Calculated properties

With r²SCAN, we obtain for Si on C's site near the interface of nitrided SiO2 on 4H-SiC(11-20) (3.8 Å into the 4H-SiC from interface 2, at a site bonded to 4 Si) (remark: one site in one model; shallow levels aren't counted) a most stable defect charge state at the valence-band edge of 4H-SiC of 1 e and a q at E_F = E_CBM (4H-SiC) of 0.00 e.
With r2SCAN molecular dynamics, we obtain for one impact of a neutral 25 eV Ar atom on α-Al2O3(0001) surface with 15.3 nm⁻² bridging OH groups (0° incidence (along the normal), aimed 0.1 Å from the top Al atom, passing an H 0.8 Å above the top at 1.63 Å and another H 0.8 Å above the top at 1.67 Å, slab temperature 0 K) (remark: the total energy wasn't well conserved; one trajectory, not a mean) a largest recoil energy imparted to any one aluminum atom of the target of 4.56 eV, a largest recoil energy imparted to any one oxygen atom of the target of 2.23 eV and a largest recoil energy imparted to any one hydrogen atom of the target of 0.34 eV.